Simulation summary

formula & space group & case & theory & result \\
\hline
In3PAs2 & I-4m2 & (100) surface, 8.5 Å film & DFT (r2SCAN) & mean nearest-neighbour distance 2.581 Å; distance between the top and bottom atomic planes of the slab 7.016 Å; minimum distance between any two atoms 2.525 Å \\
TaW$_{2}$ & P-3m1 & (10-10) surface, thickness t = 11.8 Å & DFT (PBE) & mean nearest-neighbour distance 2.667 Å; distance between the top and bottom atomic planes of the slab 10.12 Å; minimum distance between any two atoms 2.552 Å \\
ordered InAs$_{0.5}$Sb$_{0.5}$ & R3m & (11-20) surface, thickness t = 4.5 Å & DFT (PBEsol) & mean nearest-neighbour distance 2.664 Å; distance between the top and bottom atomic planes of the slab 3.121 Å; minimum distance between any two atoms 2.589 Å \\
CuAlTe2 & I-42d & (110) surface, 4.3 Å film & DFT (PBE) & mean nearest-neighbour distance 2.559 Å; distance between the top and bottom atomic planes of the slab 3.163 Å; minimum distance between any two atoms 2.516 Å \\
Li$_{2}$AgCd & F-43m & (100) surface, thickness t = 9.2 Å & DFT (PBEsol) & mean nearest-neighbour distance 2.743 Å; distance between the top and bottom atomic planes of the slab 7.115 Å; minimum distance between any two atoms 2.703 Å \\
ordered In$_{0.2}$Ga$_{0.4}$Al$_{0.4}$As & I-4m2 & (100) surface, thickness t = 8.1 Å & DFT (PBEsol) & mean nearest-neighbour distance 2.460 Å; distance between the top and bottom atomic planes of the slab 6.817 Å; minimum distance between any two atoms 2.422 Å \\
tantalum(V) oxide (Ta$_{2}$O$_{5}$) & Cmmm & (010) surface, thickness t = 6.5 Å & DFT (r2SCAN) & mean nearest-neighbour distance 1.927 Å; distance between the top and bottom atomic planes of the slab 4.527 Å; minimum distance between any two atoms 1.881 Å \\
Ta$_{2}$NbC$_{3}$ & P-3m1 & (10-10) surface, thickness t = 8.2 Å & DFT (PBEsol) & mean nearest-neighbour distance 2.079 Å; distance between the top and bottom atomic planes of the slab 6.961 Å; minimum distance between any two atoms 1.999 Å \\
lutetium oxide fluoride (LuOF) & R-3m & (0001) surface, thickness t = 12.4 Å & DFT (r2SCAN) & mean nearest-neighbour distance 2.261 Å; distance between the top and bottom atomic planes of the slab 10.72 Å; minimum distance between any two atoms 2.222 Å \\
zeta′-Ag$_{2}$Ga & - & (10-10) surface, thickness t = 20.3 Å & DFT (PBE) & mean nearest-neighbour distance 2.752 Å; distance between the top and bottom atomic planes of the slab 18.43 Å; minimum distance between any two atoms 2.687 Å \\
titanium monosilicide (TiSi) & Fm-3m & (110) surface, thickness t = 9.0 Å & DFT (PBE) & mean nearest-neighbour distance 2.514 Å; distance between the top and bottom atomic planes of the slab 7.687 Å; minimum distance between any two atoms 2.451 Å \\
BaAg$_{2}$TiS$_{4}$ & I222 & (010) surface, thickness t = 10.5 Å & DFT (r2SCAN) & mean nearest-neighbour distance 2.434 Å; distance between the top and bottom atomic planes of the slab 10.14 Å; minimum distance between any two atoms 2.262 Å \\
radium (Ra) & Im-3m & (110) surface, thickness t = 14.3 Å & DFT (r2SCAN) & mean nearest-neighbour distance 4.509 Å; distance between the top and bottom atomic planes of the slab 11.04 Å; minimum distance between any two atoms 4.509 Å \\
Ti$_{3}$Pt$_{3}$Ge$_{2}$Si & I-4m2 & (100) surface, thickness t = 4.2 Å & DFT (PBE) & mean nearest-neighbour distance 2.488 Å; distance between the top and bottom atomic planes of the slab 3.725 Å; minimum distance between any two atoms 2.385 Å \\
YCl3 & C2/m & sheet, 1 layer & PBE+D3(BJ) & mean nearest-neighbour distance 2.644 Å; vertical height h between the lowest and highest atoms 2.975 Å; unit-cell parameter a 6.837 Å \\
Hf$_{6}$Se$_{10}$TeS & - & two-dimensional structure & DFT (PBE) & mean nearest-neighbour distance 2.665 Å; vertical height h between the lowest and highest atoms 3.466 Å; unit-cell parameter a 7.570 Å; unit cell dimension b 9.984 Å; average bond length from Te to its 3 closest atoms 2.906 Å; average bond length from S to its 3 closest atoms 2.552 Å \\
YAuSn & P6$_{3}$mc & (10-10) surface, thickness t = 12.2 Å & DFT (PBE) & mean nearest-neighbour distance 2.878 Å; distance between the top and bottom atomic planes of the slab 11.19 Å; minimum distance between any two atoms 2.810 Å \\
IrSi & P213 & (001) surface, 4.7 Å film & DFT (PBEsol) & mean nearest-neighbour distance 2.395 Å; distance between the top and bottom atomic planes of the slab 2.923 Å; minimum distance between any two atoms 2.389 Å \\
ZrMoP & P-62m & (10-10) surface, thickness t = 6.0 Å & DFT (PBEsol) & mean nearest-neighbour distance 2.548 Å; distance between the top and bottom atomic planes of the slab 4.489 Å; minimum distance between any two atoms 2.410 Å \\
In4Ga4Se3STe4 & - & sheet & DFT (PBE) & mean nearest-neighbour distance 2.645 Å; vertical height h between the lowest and highest atoms 5.220 Å; unit-cell parameter a 8.164 Å; average bond length from Se to its 3 closest atoms 2.681 Å; average bond length from S to its 3 closest atoms 2.573 Å \\
B2 nickel monoaluminide & - & (110) surface, thickness t = 8.1 Å & DFT (PBEsol) & mean nearest-neighbour distance 2.428 Å; distance between the top and bottom atomic planes of the slab 6.212 Å; minimum distance between any two atoms 2.381 Å \\
Sn2GeSeTe2 & P21/m & (010) surface, 8.7 Å film & DFT (PBE) & mean nearest-neighbour distance 2.808 Å; distance between the top and bottom atomic planes of the slab 6.952 Å; minimum distance between any two atoms 2.595 Å \\
ordered Ta$_{0.5}$Nb$_{0.5}$N & P-6m2 & (11-20) surface, thickness t = 8.9 Å & DFT (PBEsol) & mean nearest-neighbour distance 2.102 Å; distance between the top and bottom atomic planes of the slab 7.341 Å; minimum distance between any two atoms 2.003 Å \\
ordered AlTe$_{0.5}$Se$_{0.5}$ & R3m & two-dimensional structure, layer count 2 & PBE+D3(BJ) & mean nearest-neighbour distance 2.548 Å; vertical height h between the lowest and highest atoms 13.43 Å; mean interlayer distance 8.550 Å \\